Simulation summary

Within HSE03, the (11-20) face of praseodymium aluminum hydride PrAlH₆ [R-3m] (9.4 Å film) is found to have an electron affinity χ of 3.19 eV. Within LDA, the (100) face of cesium sodium telluride CsNaTe [P4/nmm] (7.9 Å film) is found to have an electron affinity χ of 2.56 eV.